Calculated properties

CdZn2Se3 [Cc, no. 9], (010) surface plane, film thickness 12.3 Å / MACE-MPA-0+D3(BJ) (machine-learned potential) / surface energy: 0.51 J/m²
TiNiAl6 [C2/m, no. 12], (010) surface plane, film thickness 9.8 Å / DFT (r2SCAN) / work function: 4.28 eV
Ni4Zn3Ga [Pmma], neutral Ga vacancy, 32-atom cell / hybrid DFT (HSE06) / density of states within about 0.4 eV of the Fermi level: 0.313 states/eV per atom
Mg2Cd3Zn3O8 [Pm, no. 6], neutral Zn-on-Mg antisite (Zn_Mg) (site 1 of 2), 32-atom supercell, referenced to the pure elements / DFT (PBEsol) / formation energy: 2.40 eV
UPb2TeO8 [P21/c, no. 14], (001) surface plane, film thickness 11.9 Å / r2SCAN+rVV10 / surface energy: 0.83 J/m²
KAuBr3 [C2/m, no. 12], (100) surface plane, film thickness 21.5 Å / HISS / calculated smallest direct gap: 1.457 eV
Y2Pt3Cu [P63/mmc, no. 194] / SevenNet-l3i5 (machine-learned potential) / lowest optical phonon at the zone centre (negative if imaginary): 12.15 cm⁻¹
LaRhGa [P63/mmc] / hybrid DFT (HSE06) (remark: doubtful: it includes the strain energy of another functional's geometry) / formation energy: -0.90 eV per atom
WMo2O8 [P-3m1], sheet, 1 layer / PBEsol+DMFT / largest lasting moment of a d shell in the paramagnet: 0.109 μB / largest instantaneous moment of a d shell: 1.598 μB / mass enhancement of the quasiparticles: 1.067
CoNi5Cu4 [P4/mmm], (110) surface, 7.0 Å film / WC / density of states within about 0.2 eV of the Fermi level: 1.306 states/eV per atom / spin polarisation near the Fermi level: -67.16 % / largest spin moment on one atom: 1.914 μB
Sc3RhPd2Ga3 [P-62m, no. 189], (10-10) surface plane, film thickness 12.6 Å / DFT (r2SCAN) / density of states within about 0.2 eV of the Fermi level: 0.617 states/eV per atom
Zr6AlTe2 [P31m, no. 157], Te-site Se (Se_Te), substituted fraction x = 1/6 / DFT (r2SCAN) / density of states within about 0.4 eV of the Fermi level: 0.706 states/eV per atom
Cr2CoGe [F-43m, no. 216], (110) surface plane, film thickness 4.0 Å / DFT (PBEsol) (remark: doubtful: the result may have an error that comes from the set-up or the analysis) / magnetic moment: 0.21 μB per atom
ordered Ni7Ga0.5Al0.5 [P4/mmm, no. 123], neutral Al-on-Ni antisite (Al_Ni) (site 2 of 5), 32-atom simulation cell / DFT (r2SCAN) (remark: doubtful) / net spin moment of the cell: 14.67 μB
HfZr2Pt2NiAl3 [Amm2] / DFT (PBEsol) / volume: 16.7 Å³ per atom
Ag2In2GeO6 [C2/m, no. 12], (010) surface plane, film thickness 9.5 Å / HISS / electron affinity: 3.24 eV
PdS [P63/mmc, no. 194], (11-20) surface plane, film thickness 10.8 Å / DFT (PBEsol) / density of states within about 0.2 eV of the Fermi level: 0.515 states/eV per atom
Ag2SiS3 [Cc, no. 9] / DFT (PBEsol) / lattice constant a: 6.552 Å / lattice constant b: 12.05 Å / lattice constant c: 6.446 Å
SnSe5 [C2/m], Al substituting for Sn, 1 in 6 / vdW-DF2 (remark: doubtful: it includes the strain energy of another functional's geometry) / substitution energy: -1.03 eV
Ru2Co3Ni2 [R3m] / DFT (r2SCAN) / calculated band gap: 0.00 eV
Hf2Ta3Ge4 [P21/c], Zn substituting for Ge (next to 1 Ge, 4 Hf and 4 Ta), 1 in 16 / DFT (PBEsol) / density of states within about 0.4 eV of the Fermi level: 0.306 states/eV per atom
NaSnF2Cl [P21/m, no. 11], (010) surface plane, film thickness 9.9 Å / DFT (LDA) / electron affinity: 2.28 eV
Ta15Ru [Pm-3m], neutral Ta vacancy (site 2 of 4), 32-atom cell, Ru-rich / DFT (r2SCAN) / formation energy: 2.28 eV
ordered LaP0.2Sb0.8 [I4/mmm, no. 139], (001) surface plane, film thickness 15.9 Å / DFT (r2SCAN) / mean distance to the nearest neighbour: 3.149 Å / distance between the film's outermost nuclei: 12.85 Å / shortest distance between two atoms: 3.047 Å